crystal; system; functional; remark; quadrupole coupling C_Q of ¹⁷O [MHz]
amorphous phase of In-Ga-Zn-O with 10:1:1 cation stoichiometry; "O atom (bonded to 4 In; 3.11 Å from the defect) at an O vacancy (charge 0; the missing O was bonded to 4 In; nearest metals In at 1.7 Å, In at 2.3 Å, In at 2.6 Å, In at 2.7 Å and Ga at 3.4 Å)"; LAK on r2SCAN geometries; "such values missed their lab check; a learned potential made the glass; it may ionize in a larger cell"; 3.14